{"compound": "methyl-functionalized amorphous SiO2 (model of SiOCH) with 2.8 Si-CH3/nm² and 1.4 OH/nm²", "system": "(diisopropylamino)silane adsorbed, supercell area of 1.45 nm²", "method": "rev-vdW-DF2//r²SCAN+rVV10", "remark": "not checked against measurements; one patch of a glass that a learned potential made; the slab may have a lower form", "molecular adsorption energy (negative if bound) [eV]": -0.69}